When a surface O atom (bonded to 2 Ga, and to Si of the adsorbate; 0.2 Å above the adsorbate-free surface's top heavy atom) beside reacted SiMe2(NMe2)2 (split into C4H12NSi (on Ga and O) and C2H6N (on Ga)) on bare (010) face of beta-Ga₂O₃ (coverage 0.73 per nm²) is calculated with r2SCAN+rVV10 (remark: the surface is metastable, as it has a lower form; other products may be lower), the O-Ga bond length (min) is 1.95 Å, the maximum O–Ga bond length is 2.16 Å and the substrate–adsorbate bond distance d(O–Si) is 1.67 Å.